Calculated properties

Q: What does ωB97M-V//r2SCAN+rVV10 give for the reaction Ga(OCH3)2* + F* → GaF(OCH3)2(g) at the added Ga atom (originally bonded to 6 F) on GaF₃(011̄2) carrying one additional GaF₃ formula unit (2.01 nm² surface cell) (remark: not checked against measurements)?
A: The energy change on desorption of the etch product is 3.95 eV.

Task: estimate the r2SCAN+rVV10 result for the etch step *RuBr + *Br → RuBr2(g) (the Ru is an adatom, and takes Br from the terrace) on (110) surface of RuAl with 1.0 terrace Br per nm² (1.00 nm² surface cell) (remark: r2SCAN+rVV10's magnetism here may be an artefact; the open-shell product is less sure).
Answer: zero-point contribution to ΔE_rxn to the separated products -0.03 eV

Task: estimate the HISS result for Si_Al near the a-Al₂O₃/a-SiO₂ interface (4-coordinated site (all O) in amorphous Al₂O₃, 1.7 Å away from interface 2) (remark: one site in one model; shallow levels aren't counted; includes a wider rearrangement of the stack).
Answer: stable charge state q at EF = EV (amorphous Al₂O₃) 1 e and defect charge state with the Fermi level at the conduction band edge of amorphous Al₂O₃ -1 e

Q: What does HISS give for C substituting for O, with H added, near the a-Al₂O₃/a-InGaZn₄O₇ interface (z = 6.6 Å into amorphous InGaZn₄O₇, with z = 0 at interface 1) (remark: one site in one model; the glass itself may hold the carrier; the passivant doesn't stay bonded at the defect; includes a wider rearrangement of the stack; the same calculation in HSE06 missed its lab check)?
A: The E(+3/-1) − EV, with EV of amorphous InGaZn₄O₇ is 2.94 eV.

Task: estimate the r2SCAN+rVV10 result for initially bare HfN(100), after adsorbing 2.5 F per nm² (0.81 nm² cell).
Answer: back bonds broken per computational cell 0

Task: estimate the r2SCAN with semicore states result for an O atom (bonded to 1 In, 1 Ga and 1 Zn at 1.83 to 2.09 Å) in amorphous mixed oxide of indium, gallium and zinc in the atomic proportions 2:3:1 (non-defective cell, melt-quench realization 6) (remark: such values missed their lab check; a learned potential made the glass).
Answer: C_Q(¹⁷O) 4.48 MHz

Q: What does ωB97M-V on a saddle from the learned potential OrbMol-v2 give for the gas-phase protolysis TaH3Cp2 + HBr → TaH3CpBr + CpH (remark: not checked against measurements; DFT didn't confirm this saddle)?
A: The electronic energy of the transition structure in step 1 of the 2-step singlet mechanism referenced to the isolated reactants is 115.6 kJ/mol and the electronic energy of the transition structure in step 2 of the 2-step singlet mechanism referenced to the isolated reactants is 140.6 kJ/mol.

Task: estimate the HSE06 result for interstitial O near the SiO₂/Al₀.₂₅Ga₀.₇₅N interfaces on both polar faces (0.5 Å into the amorphous SiO2 from interface 2, the N face, (000-1), of Al0.25Ga0.75N against SiO2, bonded to 1 Ga + 1 Si at charge +2, bonded to 1 Ga + 1 Si at charge -2) (remark: one site in one model; the defect moves or rebonds away from this site; this method missed its lab check).
Answer: ε_vert(+1→0) − E_VBM(Al₀.₂₅Ga₀.₇₅N) 2.20 eV, reorganisation energy released in charge state 0 after vertical charge transition from +1 1.23 eV, ε_vert(0→+1) − E_VBM(Al₀.₂₅Ga₀.₇₅N) 0.06 eV, reorganisation energy released in charge state +1 after vertical charge transition from 0 0.91 eV and mass-weighted displacement ΔQ between charge states +1 and 0 3.3 amu^½ Å

Q: What does r2SCAN+rVV10 give for the band of the Ir-C stretch of CH2 bonded to C and Ir (2 modes per cell) at the reacting site after the step ZnEt* → Zn* + Et* (earlier: ZnEt2 dissociates at its bond to Et) on clean Ir(111) (cell area 1.0 nm²) (remark: such values missed their lab check in r2SCAN+rVV10; noisy force constants; the product may have lower forms)?
A: The mean harmonic wavenumber weighted by IR intensity is 478 cm⁻¹ and the harmonic wavenumber after deuteration (H → D) is 432 cm⁻¹.

Q: What does r²SCAN give for sphalerite-type GaN with Be and Hf occupying 8.33% and 8.33% of the cation sublattice, respectively (zero stress, one Ga₄₀Be₄Hf₄N₄₈ special quasirandom structure (SQS)) (remark: not checked against measurements)?
A: The lattice parameter a is 4.497 Å.

Q: What does rev-vdW-DF2//r2SCAN+rVV10 give for the reaction Y(OCH3)* + CH3OH(g) → Y(OCH3)2* + H* (on O) at a top Y atom (originally bonded to 5 O) on bare bixbyite Y2O3(111) (1.94 nm² cell) (remark: not checked against measurements; a state may be metastable)?
A: The reaction energy for uptake of the ligand is -1.60 eV.

Task: estimate the HSE06 on r2SCAN geometries result for MgZnO₂, Pmc2₁ phase, with 12.5% of Mg replaced by Sn (2.6 × 10^21 cm^-3) (ordered alloy, periodically repeated neutral dopants, lattice constants fixed at the undoped r2SCAN values, no SOC) (remark: not checked against measurements; the host is distorted throughout the cell).
Answer: theoretical doped-supercell band gap (filled to empty bands, sampled k-points) 2.883 eV